Simulation summary

- melt-quenched amorphous InGaZnO<sub>4</sub> (quench rate 270 K/ps), In atom (with a share of the trapped electrons; neighbours O at 2.09, 2.22, 2.27, 2.39 and 2.43 Å; nearest metal In at 2.84 Å; 3.17 Å from the defect) at interstitial H (charge -1; as a hydroxyl; nearest metals Ga at 2.3 Å, Ga at 2.3 Å, Zn at 2.4 Å, Zn at 2.5 Å and In at 3.2 Å): HSE06 on r2SCAN geometries (remark: such values missed their lab check, which had only other elements; a learned potential made the glass; metals trap two of the electrons, and in HSE06 such forms are almost never as stable as charge +1; includes a lasting rearrangement of the glass) QCC C_Q for In-115 -360 MHz, EFG asymmetry parameter η 0.43
- amorphous In-Ga-Zn oxide (In:Ga:Zn = 2:1:3), In atom (bonded to 6 O; 3.97 Å from the defect) at an O vacancy holding one H (charge -1; as H on metal; the missing O was bonded to 1 In and 2 Zn; nearest metals Zn at 1.9 Å, Zn at 2.2 Å, In at 2.4 Å, In at 2.8 Å and Zn at 3.1 Å): LAK on r2SCAN geometries (remark: such values missed their lab check, which had only other elements; a learned potential made the glass; it may ionize in a larger cell; metals trap two of the electrons, and in HSE06 such forms are almost never as stable as charge +1) QCC C_Q for In-115 197 MHz
- amorphous 2:1:1 indium-gallium-zinc oxide, In atom (bonded to 5 O at 2.07 to 2.48 Å), pristine structure from quench run 6: LAK on r2SCAN geometries (remark: such values missed their lab check, which had only other elements; a learned potential made the glass; the sign means little, as η is near 1) QCC C_Q for In-115 225 MHz
- amorphous In-Zn oxide (In:Zn = 2:1), In atom (with a share of the trapped electrons; neighbours O at 2.20, 2.21, 2.26 and 2.32 Å; nearest metal In at 3.08 Å; 5.86 Å from the defect) at interstitial H (charge -1; as a hydroxyl; nearest metals Zn at 2.6 Å, In at 2.7 Å, In at 2.8 Å, Zn at 2.9 Å and In at 3.1 Å): LAK on r2SCAN geometries (remark: such values missed their lab check, which had only other elements; a learned potential made the glass; it may ionize in a larger cell; metals trap two of the electrons, and in HSE06 such forms are almost never as stable as charge +1) QCC C_Q for In-115 315 MHz, EFG asymmetry parameter η 0.67